Computed values

compound, symmetry, method, result
BaGe2 (barium digermanide), No. 191, DFT-HSE06, DOS within ~0.2 eV of E_F 0.440 states/eV per atom
NpCl3 (neptunium(III) chloride), No. 176, AM05+U, calculated electronic band gap 3.18 eV